Simulation summary

r²SCAN predicts that the (101) surface plane of BaNi2N2 (space group No. 140) has a surface energy of 0.74 J m-2.
r²SCAN gives the (001) surface plane of Cd7CoCr22S40 (space group No. 8) a surface energy of 0.74 J m-2.
r²SCAN predicts that the (100) surface plane of ordered K0.5Na0.5MoO3 (space group No. 123) has a surface energy of 0.97 J m-2.
PBEsol predicts that the (001) surface plane of Al2Ge2O7 (space group No. 1) has a surface energy of 1.01 J m-2.
r²SCAN predicts that the (10-11) surface plane of Ca2La3V3O13 (space group No. 176) has a surface energy of 0.84 J m-2.
r²SCAN predicts that the (110) surface plane of Fe6CoRh2 (space group No. 139) has a surface energy of 2.48 J m-2.
r²SCAN predicts that the (110) surface of Ti2NbSn (space group P42/mmc) has a surface energy of 1.88 J m-2.
r²SCAN predicts that the (110) surface plane of NaSrNbVO6 (space group No. 98) has a surface energy of 1.03 J m-2.
r²SCAN gives the (210) surface plane of B20 manganese monosilicide a surface energy of 1.85 J m-2.
r²SCAN predicts that the (111) surface plane of Ta6AlBi (space group No. 210) has a surface energy of 1.71 J m-2.
r2SCAN+U predicts that the (001) surface plane of CaZn3Fe8O16 (space group No. 122) has a surface energy of 1.09 J m-2.
r²SCAN predicts that the (110) surface plane of ordered NaHg0.5Zn0.5Br2 (space group No. 121) has a surface energy of 0.10 J m-2.
PBEsol predicts that the (100) surface plane of V3Mn4Ga (space group No. 229) has a surface energy of 3.05 J m-2.
r²SCAN gives the (11-26) surface plane of CaBeMn3O8 (space group No. 166) (remark: perhaps lowered by a distortion) a surface energy of 0.96 J m-2.
r²SCAN predicts that the (001) surface plane of hafnium dinitride (space group No. 140) has a surface energy of 1.17 J m-2.
r²SCAN predicts that the (100) surface of NbV2Ga (space group Fm-3m) (remark: may be polar) has a surface energy of 2.56 J m-2.
r2SCAN+rVV10 gives the (32-51) surface of Th3Sb3As (space group R3c) a surface energy of 1.20 J m-2.
PBEsol predicts that the (105) surface plane of Cr3Th4N8 (space group No. 139) has a surface energy of 1.77 J m-2.
r²SCAN gives the (109) surface plane of Y7Zn2H10 (space group No. 139) a surface energy of 1.05 J m-2.
r²SCAN gives the (01-13) surface plane of LiAg2Cl3 (space group No. 164) a surface energy of 0.25 J m-2.
r²SCAN predicts that the (112) surface plane of Sc3PtC4 (space group No. 71) has a surface energy of 1.32 J m-2.
r2SCAN+rVV10 gives the (11-20) surface plane of metaboric acid (space group No. 145) a surface energy of 0.38 J m-2.
r²SCAN predicts that the (01-15) surface of ZrTi2Mn3 (space group R3m) has a surface energy of 1.89 J m-2.
r²SCAN predicts that the (21-31) surface of Mg8CuAs6 (space group P31m) has a surface energy of 0.68 J m-2.
r²SCAN gives the (001) surface plane of RuCuZn2 (space group No. 139) a surface energy of 1.99 J m-2.
r2SCAN+D4 gives the (11-26) surface plane of GaSbPo2 (space group No. 166) a surface energy of 0.38 J m-2.
r²SCAN gives the (100) surface plane of YMnAl4 (space group No. 216) a surface energy of 1.09 J m-2.
r2SCAN+rVV10 gives the (201) surface of CsEu2F7 (space group C2/m) (remark: perhaps lowered by a distortion) a surface energy of 0.54 J m-2.
r²SCAN predicts that the (110) surface plane of Cs2AgScF6 (space group No. 225) has a surface energy of 0.37 J m-2.
r2SCAN+rVV10 gives the (118) surface plane of Sc3Hf2Co2Pd4In2Sb3 (space group No. 119) a surface energy of 1.66 J m-2.
r²SCAN predicts that the (10-16) surface plane of MoAgAsS (space group No. 186) (remark: may be polar) has a surface energy of 1.11 J m-2.
r²SCAN gives the (132) surface plane of HgCd2Te3 (space group No. 44) a surface energy of 0.23 J m-2.